DFT results

harmonic transition-state theory on rev-vdW-DF2 run on the reaction Ta(NH2)F5* → Ta(NH)F5* + H* on N-terminated ε-TaN(10-11) (remark: this method missed its lab check on barriers; the barrier may be far too high, as the path may not begin at the reactant's lowest pose; further bonds break past the saddle) finished: log10 of the backward rate constant in s⁻¹ (300 °C, per site at unit coverages) = -11.6
r2SCAN+rVV10 run on amorphous SiCN:H with a hydrogen content of 39 at.% (simulation cell Si36N22C28H54), reaction Si-CH3 + CH3OH → Si-OCH3 + CH4 of one molecule with one Si-CH3 bond, at one 1.87 Å bond picked for a low transition state, with the attacked Si bonded to 2 N and 2 C, and the leaving C to 3 H and 1 Si at angles of 109°, 110° and 114° to the bond, at the transition state (remark: the glass is a bond-switching model) finished: Bader charge of the attacked Si = 2.90 e, Bader charge of the leaving C = -0.61 e, Bader charge of the molecule's O = -1.31 e, Bader charge of the transferred H = 0.60 e
HSE06 on r2SCAN geometries run on amorphous InGaZnO4, O atom (bonded to 3 In; 2.66 Å from the defect) at an O vacancy holding one H (charge +1; as H on metal; the missing O was bonded to 3 In and 1 Ga; nearest metals Ga at 1.9 Å, In at 2.2 Å, In at 2.4 Å, In at 2.6 Å and Ga at 3.6 Å) (remark: such values missed their lab check; a learned potential made the glass) finished: quadrupole coupling C_Q of ¹⁷O = 5.40 MHz
r2SCAN ΔSCF run on 4H-SiC (P6_3mc), phosphorus-on-carbon substitution next to an interstitial oxygen atom, 4H polytype, charge -1, on the C site with 4 Si at 1.89 Å, atom: P with 4 Si at 2.14 to 2.19 Å, part of the defect (remark: such values missed their lab check, which had only other elements) finished: core-level P 2p binding-energy shift (relative to P on Si's site at charge +1) = -4.04 eV, initial-state part of the P 2p shift (relative to P on Si's site at charge +1) = -3.94 eV, final-state (screening) part of the P 2p shift (relative to P on Si's site at charge +1) = -0.10 eV
RPBE at r2SCAN's lattice run on beta-Si3N4 (P6_3/m), titanium-on-silicon substitution next to an interstitial hydrogen atom, charge -2, Cs symmetry, local vibrational mode: the 3rd highest of 7 finished: harmonic wavenumber (84-site cell, one k-point) = 1409 cm-1
ωB97M-V run on gas-phase reaction Ge(OEt)2 → GeH(OEt) + MeCHO finished: magnitude of the transition state's imaginary frequency = 323 cm-1, C-H distance in the transition state (breaking bond) = 1.899 Å, Ge-O distance in the transition state (breaking bond) = 2.118 Å, Ge-H distance in the transition state (forming bond) = 1.648 Å
harmonic transition-state theory on r2SCAN+rVV10//rev-vdW-DF2 run on surface reaction SiH2CH3_ads → SiHCH3_ads + H_ads on NiSi(111), Ni/Si termination (remark: the same calculation in rev-vdW-DF2 missed its lab check on barriers) finished: log10 of the forward rate constant in s⁻¹ (200 °C) = 9.8, log10 of the forward rate constant in s⁻¹ (300 °C) = 10.2, log10 of the forward rate constant in s⁻¹ (400 °C) = 10.6, log10 of the backward rate constant in s⁻¹ (300 °C, per site at unit coverages) = 5.6
ωB97X-D3(BJ) run on gaseous Cu(acac)(PF3)⁻, doublet, anion of: (acetylacetonato)(trifluorophosphine)copper finished: shortest Cu-O distance (center to ligand) = 2.038 Å, longest Cu-O distance (center to ligand) = 2.043 Å, Cu-P distance = 2.201 Å, O-Cu-O angle = 91 degrees, smallest O-Cu-P angle = 134 degrees, largest O-Cu-P angle = 136 degrees